Simulation summary

1. adsorbed layer of O atoms on Rh(100), 1.16 nm² cell: optB88-vdW//rev-vdW-DF2 (remark: the surface itself rearranges) integral formation energy per adsorbate at 5.2 nm⁻², referred to gaseous O$_{2}$ -2.14 eV, integral formation energy per adsorbate at 7.7 nm⁻², referred to gaseous O$_{2}$ -2.07 eV, integral formation energy per adsorbate at 10.3 nm⁻², referred to gaseous O$_{2}$ -1.87 eV
2. an adlayer of C2H5 on Al-terminated D023-ZrAl3(110), 1.47 nm² cell: r2SCAN+rVV10//rev-vdW-DF2 (remark: not checked against measurements) mean formation energy per adsorbate at 0.7 per nm², against CH$_{4}$(g) and H$_{2}$(g) 1.09 eV, mean formation energy per adsorbate at 2.0 per nm², against CH$_{4}$(g) and H$_{2}$(g) 1.05 eV, mean formation energy per adsorbate at 4.1 per nm², against CH$_{4}$(g) and H$_{2}$(g) 1.13 eV, mean formation energy per adsorbate at 4.8 per nm², against CH$_{4}$(g) and H$_{2}$(g) 1.14 eV, mean formation energy per adsorbate at 5.4 per nm², against CH$_{4}$(g) and H$_{2}$(g) 1.21 eV, mean formation energy per adsorbate at 6.1 per nm², against CH$_{4}$(g) and H$_{2}$(g) 1.26 eV
3. CH$_{3}$C/θ-CuAl$_{2}$(101) (Al/Cu-terminated), 1.41 nm² cell: rev-vdW-DF2 (remark: not checked against measurements; the surface itself rearranges) mean formation energy per adsorbate at 2.8 per nm², against CH$_{4}$(g) and H$_{2}$(g) 2.37 eV, mean formation energy per adsorbate at 4.3 per nm², against CH$_{4}$(g) and H$_{2}$(g) 2.37 eV, mean formation energy per adsorbate at 5.7 per nm², against CH$_{4}$(g) and H$_{2}$(g) 2.36 eV, mean formation energy per adsorbate at 8.5 per nm², against CH$_{4}$(g) and H$_{2}$(g) 2.48 eV, mean formation energy per adsorbate at 9.9 per nm², against CH$_{4}$(g) and H$_{2}$(g) 2.59 eV
4. an adlayer of CH3C on Al-terminated NiAl(100), 1.0 nm² cell: r2SCAN+rVV10//rev-vdW-DF2 (remark: not checked against measurements; a forced packing, past saturation) mean formation energy per adsorbate at 12.1 per nm², against CH$_{4}$(g) and H$_{2}$(g) 3.38 eV
5. CH$_{2}$CHCH$_{2}$ overlayer on Ir(100), 1.19 nm² cell: RPBE//rev-vdW-DF2 (remark: at best metastable in rev-vdW-DF2; a forced packing, past saturation) mean formation energy per adsorbate at 5.9 per nm², against CH$_{4}$(g) and H$_{2}$(g) 3.75 eV
6. adlayer of NiCp on Ni/Si-terminated NiSi(010) (axes b < a < c), 1.73 nm² cell: r2SCAN+rVV10//rev-vdW-DF2 (remark: not checked against measurements; a forced packing, past saturation) average formation energy per adsorbate with respect to solid Ni, CH$_{4}$ gas and H$_{2}$ gas, 4.6 adsorbates/nm² 5.90 eV, average formation energy per adsorbate with respect to solid Ni, CH$_{4}$ gas and H$_{2}$ gas, 5.2 adsorbates/nm² 6.47 eV
7. cyclopentadienyl adlayer on Al-terminated Ni$_{2}$Al$_{3}$(10$\bar{1}$1), 1.21 nm² cell: rev-vdW-DF2 (remark: not checked against measurements) mean formation energy per adsorbate at 0.8 per nm², against CH$_{4}$(g) and H$_{2}$(g) 4.31 eV, mean formation energy per adsorbate at 1.7 per nm², against CH$_{4}$(g) and H$_{2}$(g) 4.44 eV, mean formation energy per adsorbate at 2.5 per nm², against CH$_{4}$(g) and H$_{2}$(g) 4.58 eV, mean formation energy per adsorbate at 3.3 per nm², against CH$_{4}$(g) and H$_{2}$(g) 4.82 eV, mean formation energy per adsorbate at 4.1 per nm², against CH$_{4}$(g) and H$_{2}$(g) 5.21 eV, mean formation energy per adsorbate at 5.0 per nm², against CH$_{4}$(g) and H$_{2}$(g) 5.58 eV